Calculated properties

| formula | system | method | remark | quadrupole coupling C_Q of ¹¹⁵In [MHz] | field-gradient asymmetry η |
|---|---|---|---|---|---|
| a-InGaZnO4 (cooling rate 270 K/ps) | In atom (bonded to 6 O; 3.50 Å from the defect) at an O vacancy (charge 0; the missing O was bonded to 1 In, 2 Ga and 1 Zn; nearest metals Ga at 1.5 Å, Zn at 1.7 Å, Ga at 2.4 Å, In at 2.5 Å and In at 3.5 Å) | r²SCAN | such values missed their lab check, which had only other elements; a learned potential made the glass | 137 | 0.58 |